Computed values

Calculations on a neutral Pd antisite on the Au site in Pd2AuZn3 (P4/mmm, tetragonal) (24-atom supercell, elemental reference states) with PBEsol yield an E_f of -0.74 eV.

Calculations on a neutral Y monovacancy in YTaN2O (Pmc21, orthorhombic) (40-atom supercell, elemental reference states) with PBEsol (remark: doubtful) yield an E_f of 9.83 eV.

Calculations on a neutral Se monovacancy (site 3 of 3) in La6PtSe5 (C2/m, monoclinic) (36-atom supercell, elemental reference states) with PBEsol yield an E_f of 4.83 eV.

Calculations on a neutral Te-on-Sn antisite (site 2 of 2) in PbSn3Te4 (Cmmm) (32-atom cell, from the pure elements) with PBEsol (remark: doubtful) yield an E_f of 1.33 eV.

Calculations on a neutral S monovacancy in barium sulfate (Pnma, orthorhombic) (48-atom supercell, elemental reference states) with MACE-MPA-0+D3(BJ) (machine-learned potential) yield an E_f of 14.07 eV.

With SevenNet-l3i5 (machine-learned potential), we obtain for a neutral Zr vacancy in ZrInSn (Cmcm) (36-atom cell, from the pure elements) (remark: doubtful: it relaxed to a cell whose proportions differ from the given one's by over 8%) an E_f of 1.48 eV.

With PBEsol, we obtain for a neutral Pt monovacancy (site 4 of 5) in WRhPt14 (P4/mmm, tetragonal) (32-atom supercell, elemental reference states) an E_f of 1.23 eV.

With HSE06, we obtain for a neutral Y antisite on the Bi site in YAuBi2 (P4/mmm, tetragonal) (32-atom supercell, elemental reference states) (remark: doubtful: it includes the strain energy of another functional's geometry) an E_f of -1.78 eV.

Calculations on a neutral Pb monovacancy (site 3 of 3) in Pb3SnS4 (P21/m, monoclinic) (32-atom supercell, elemental reference states) with r2SCAN+rVV10 (remark: doubtful: it includes the strain energy of another functional's geometry) yield an E_f of 1.58 eV.

With r2SCAN, we obtain for a neutral Ba vacancy in BaIrNiAs2 (I-4m2) (25-atom cell, from the pure elements) an E_f of 2.60 eV.

Calculations on a neutral Cu monovacancy in Cu2InGaO4 (P-3m1, trigonal) (32-atom supercell, elemental reference states) with SevenNet-l3i5 (machine-learned potential) yield an E_f of 0.74 eV.

Calculations on a neutral Zn antisite on the Au site (next to 1 Zn) in Ba6PtAu2Zn (R3, rhombohedral) (30-atom supercell, elemental reference states) with r2SCAN yield an E_f of 1.41 eV.

With r2SCAN, we obtain for a neutral Ir antisite on the W site in WIr7 (Fm-3m, cubic) (32-site supercell, μ_W at the W-rich limit) an E_f of 1.46 eV.

With r2SCAN+SOC, we obtain for a neutral Pd vacancy (next to 3 Au and 9 Pd) in ZrPd6Au2 (C2/m) (36-atom cell, from the pure elements) (remark: doubtful: it includes the strain energy of another functional's geometry) an E_f of 1.40 eV.

Calculations on a neutral Al antisite on the Ti site in TiCrAl6 (P4/mmm, tetragonal) (32-atom supercell, elemental reference states) with PBEsol yield an E_f of 2.58 eV.

Calculations on a neutral interstitial C atom in CaY8 (I4/mmm, tetragonal) (27-site supercell, μ_Y at the Y-rich limit) with WC (remark: doubtful: it includes the strain energy of another functional's geometry) yield an E_f of -0.89 eV.